Formula	Space group	Method	Result
La3Ir3O11	Pn-3	r2SCAN	colour CIELAB (L*) 48; colour CIELAB (a*) -7; colour CIELAB (b*) -6; colour CIELAB (C*) 9
MnNiRb$_2$Cl$_6$	R-3m	r2SCAN+U+rVV10	electron density of states mass 3.1 m_e; effective density of conduction states at 300 K 1.3e+20 per cm³; distance to the next conduction band of its spin 0.26 eV; distance to the conduction bottom of the other spin 2.05 eV; hole mass 2.9 m_e; hole density of states mass 5.0 m_e
Bi$_6$PdIr	R-3	r2SCAN+rVV10	mean Bader basin volume (Ir) 23.4 Å³; mean Bader basin volume (Pd) 21.7 Å³; mean Bader basin volume (Bi) 29.0 Å³
Y4TaN5	I4	r2SCAN	mean Bader charge (Y) 1.84 e; mean Bader charge (Ta) 2.27 e; mean Bader charge (N) -1.93 e
Rb$_3$CeAs$_2$O$_8$	P-3m1	r2SCAN+U shifted to the HSE06 gap	onset of direct absorption at 1 per μm 5.31 eV; calculated onset above band gap 1.52 eV; onset of direct absorption at 10 per μm 7.40 eV; direct absorption at 589 nm 0.00 per μm; efficiency of an ideal solar cell 0.5 μm thick by direct absorption 0.0 %
C$_6$H$_{15}$AgF$_6$N$_3$P	P-1	r2SCAN + spin-orbit coupling	r2SCAN gap with the coupling 4.08 eV
Y$_4$AsPSe$_2$	P2/m	r2SCAN	elastic constant (C11) 154 GPa; elastic constant (C12) 41.9 GPa; elastic constant (C13) 55.7 GPa; elastic constant (C22) 155 GPa; elastic constant (C23) 56.1 GPa; elastic constant (C33) 132 GPa
Rb$_2$SHBr	P2$_1$/m	r2SCAN+rVV10	mean Bader charge (Rb) 0.83 e; mean Bader charge (H) -0.12 e; mean Bader charge (S) -0.70 e; mean Bader charge (Br) -0.84 e
Ba$_4$AsNI$_2$	P2/m	r2SCAN+rVV10	energy above hull 60 meV/atom; cohesive energy 3.93 eV/atom; density 5.09 g/cm³; formation energy with spin-orbit coupling -1.468 eV/atom
GaTl$_2$CsF$_6$	R-3m	r2SCAN	distance to the next valence band 0.00 eV
Li2TlPSe4	I-42m	r2SCAN+rVV10	mean Bader charge (Li) 0.89 e; mean Bader charge (Tl) 0.56 e; mean Bader charge (P) 0.55 e; mean Bader charge (Se) -0.72 e
MnCuBr$_5$	C2/c	r2SCAN+U+rVV10	electrons per atom (filled shells, Cu 3d) 9.5; band centre from the Fermi level (filled shells, Cu 3d) -3.70 eV; electrons per atom (filled shells, Mn 3d) 5.2; band centre from the Fermi level (filled shells, Mn 3d) -4.06 eV; electrons per atom (filled shells, Br 4p) 5.4; band centre from the Fermi level (filled shells, Br 4p) -2.26 eV